Calculated properties

Experiment gives AgSbTe2 (Fm-3m) a bulk modulus of 45 GPa. Calculations on AgSbTe2 (space group #38) with WC yield a compression modulus of 66 GPa.